the reaction Ru(CH2CHCHCH2)(PhEt)* → Ru(CH2CHCHCH)(PhEt)* + H* on Ru(0001) precovered with 10.1 H per nm² (1.59 nm² cell, PhEt: ethylbenzene) was studied in harmonic transition-state theory on rev-vdW-DF2 (remark: this method missed its lab check on clean surfaces' barriers; the barrier may be far too high, as the path may not begin at the reactant's lowest pose; the search may have missed a lower arrangement of the layer; may be too fast, as any rise to the separated fragments isn't counted), where its log10 k_fwd (s⁻¹) at 200 °C equals 3.8, its log10 k_fwd (s⁻¹) at 300 °C equals 5.3, its log10 k_fwd (s⁻¹) at 400 °C equals 6.4 and its log10(s_r) at 300 °C, with s_r the reactive sticking coefficient without blocking by the layer equals 0.0.
the reaction BHOC(CH3)(CHC(CH3)(O))* → acac* + BH* on Mo(110) (acac: acetylacetonate) was studied in harmonic transition-state theory on RPBE//rev-vdW-DF2, where its log10 k_fwd (s⁻¹) at 200 °C equals 2.0, its log10 k_fwd (s⁻¹) at 300 °C equals 3.9, its log10 k_fwd (s⁻¹) at 400 °C equals 5.3 and its base-10 logarithm of the per-site reverse rate constant in s⁻¹ at 300 °C and unit coverages equals 2.4.